Computed values

RuAgSn4 (space group Fmmm), neutral Ag_Ru, calculated in a cell of 24 atoms | DFT-PBEsol | electronic density of states near the Fermi level (within about 0.4 eV): 0.352 states/eV per atom
AgCuNiSn (space group P2_1/m) | DFT (LDA) | electronic density of states near the Fermi level (within about 0.4 eV): 0.398 states/eV per atom
ordered Sr4.5Ca0.5Si3 (space group C2/m) | hybrid DFT (HSE06) | electronic density of states near the Fermi level (within about 0.4 eV): 0.370 states/eV per atom
Ni2AuSn4 (space group R-3m), Zn substituting for Ni, 1 in 8 | WC | electronic density of states near the Fermi level (within about 0.4 eV): 0.395 states/eV per atom
Mg4AuCu (space group I422), neutral Au_Mg, calculated in a cell of 48 atoms | DFT (LDA) | electronic density of states near the Fermi level (within about 0.4 eV): 0.364 states/eV per atom
Ta2Si (space group I4/mcm), Ir substituting for Ta, 1 in 16 | hybrid DFT (HSE06) | electronic density of states near the Fermi level (within about 0.4 eV): 0.426 states/eV per atom
BaRh2In9 (space group P6/mmm), Hg_In (10-fold site), 1 in every 18 substituted | hybrid DFT (HSE06) | electronic density of states near the Fermi level (within about 0.4 eV): 0.207 states/eV per atom
SrPdNiSb2 (space group P4/nmm), neutral Vac_Ni, calculated in a cell of 30 atoms | DFT (r2SCAN) | electronic density of states near the Fermi level (within about 0.4 eV): 0.525 states/eV per atom